Simulation summary

Compound & Symmetry & Case & Functional & Remark & Result \\
\hline
rankinite (tricalcium disilicate) & - & Tl substitutional on Ca (TlCa) & the study of a defect in HSE06 (with r2SCAN's lattice and size correction) & - & donor level below the CBM (HSE06) 3.65 eV; defect acceptor charge transition level (CTL) relative to EV from the HSE06 hybrid functional 2.54 eV; HSE06 ionization energy of the deepest defect level, measured from the nearer band edge 2.54 eV \\
orthorhombic BiSbSe3 & Pnma & interstitial Te & the study of a defect in HSE06 (with r2SCAN+rVV10's lattice and size correction) & - & donor level below the CBM (HSE06) 0.70 eV; defect acceptor charge transition level (CTL) relative to EV from the HSE06 hybrid functional 1.37 eV; HSE06 ionization energy of the deepest defect level, measured from the nearer band edge 0.70 eV \\
MoS2 (moly disulfide) & P63/mmc & F substitutional on S (FS) & the study of a defect in HSE06 (with r2SCAN+rVV10's lattice and size correction) & - & donor level below the CBM (HSE06) 0.89 eV; defect acceptor charge transition level (CTL) relative to EV from the HSE06 hybrid functional 1.41 eV; HSE06 ionization energy of the deepest defect level, measured from the nearer band edge 0.55 eV \\
Ca2Nb2O7 (calcium pyroniobate) & P21 & Si substitutional on Nb (SiNb) & the study of a defect in HSE06 (with r2SCAN's lattice and size correction) & - & donor level below the CBM (HSE06) 2.74 eV; defect acceptor charge transition level (CTL) relative to EV from the HSE06 hybrid functional 1.99 eV; HSE06 ionization energy of the deepest defect level, measured from the nearer band edge 1.99 eV \\
O20Sn3Ti7 & Cmmm & Mo substitutional on Sn (MoSn) & the study of a defect in HSE06 (with r2SCAN's lattice and size correction) & - & donor level below the CBM (HSE06) 0.72 eV; HSE06 ionization energy of the deepest defect level, measured from the nearer band edge 1.20 eV \\
M-yttrium orthoniobate & - & Os substitutional on Nb (OsNb) & the study of a defect in HSE06 (with r2SCAN's lattice and size correction) & - & donor level below the CBM (HSE06) 2.78 eV; defect acceptor charge transition level (CTL) relative to EV from the HSE06 hybrid functional 3.57 eV; HSE06 ionization energy of the deepest defect level, measured from the nearer band edge 2.54 eV \\
ordered Mg0.125Zn0.875Se & F-43m & Ga substitutional on Mg (GaMg) & a hydrogen-like model (on r2SCAN's band mass) & a hydrogen-like estimate & donor level below the CBM (HSE06) 0.02 eV; HSE06 ionization energy of the deepest defect level, measured from the nearer band edge 0.02 eV \\
Mg2GeO4 (magnesium orthogermanate) & Pnma & Sb substitutional on Mg (SbMg) & a hydrogen-like model (on r2SCAN's band mass) & a hydrogen-like estimate & donor level below the CBM (HSE06) 0.10 eV \\
Ge64Pd & R-3m & H interstitial defect (H_{i}) & a hydrogen-like model (on r2SCAN's band mass) & a hydrogen-like estimate & donor level below the CBM (HSE06) 0.00 eV; HSE06 ionization energy of the deepest defect level, measured from the nearer band edge 0.00 eV \\
AgGaHg2S4 & I-42m & F interstitial defect (F_{i}) & the study of a defect in HSE06 (with r2SCAN's lattice and size correction) & - & donor level below the CBM (HSE06) 0.26 eV; defect acceptor charge transition level (CTL) relative to EV from the HSE06 hybrid functional 0.96 eV; HSE06 ionization energy of the deepest defect level, measured from the nearer band edge 0.26 eV \\
ordered Ba0.5Sr0.5TiO3 & I4mm & Ba-on-Sr antisite (BaSr) & the study of a defect in HSE06 (with r2SCAN's lattice and size correction) & - & donor level below the CBM (HSE06) 3.09 eV; HSE06 ionization energy of the deepest defect level, measured from the nearer band edge 0.30 eV \\
ordered BeGe0.5Si0.5As2 & I-4 & B substitutional on Be (BBe) & a hydrogen-like model (on r2SCAN's band mass) & a hydrogen-like estimate & donor level below the CBM (HSE06) 0.03 eV; HSE06 ionization energy of the deepest defect level, measured from the nearer band edge 0.03 eV \\
tetracalcium phosphate (TetCP) & - & Mn substitutional on P (MnP) & the study of a defect in HSE06 (in r2SCAN's lattice) & - & donor level below the CBM (HSE06) 5.68 eV; defect acceptor charge transition level (CTL) relative to EV from the HSE06 hybrid functional 2.64 eV; HSE06 ionization energy of the deepest defect level, measured from the nearer band edge 2.64 eV \\
layered lithium niobite & - & Fe interstitial defect (Fe_{i}) & the study of a defect in HSE06 (with r2SCAN's lattice and size correction) & - & donor level below the CBM (HSE06) 0.49 eV; defect acceptor charge transition level (CTL) relative to EV from the HSE06 hybrid functional 2.24 eV; HSE06 ionization energy of the deepest defect level, measured from the nearer band edge 1.08 eV \\
Ga2Mg2S4Se & P-3m1 & Sn substitutional on Ga (SnGa) & the study of a defect in HSE06 (on r2SCAN+rVV10's structures) & - & donor level below the CBM (HSE06) 0.72 eV; defect acceptor charge transition level (CTL) relative to EV from the HSE06 hybrid functional 0.76 eV; HSE06 ionization energy of the deepest defect level, measured from the nearer band edge 0.62 eV \\
SrCaU2O8 & R-3m & Sc on Ca's site & the study of a defect in HSE06 (with r2SCAN's lattice and size correction) & - & donor level below the CBM (HSE06) 1.11 eV; HSE06 ionization energy of the deepest defect level, measured from the nearer band edge 1.11 eV \\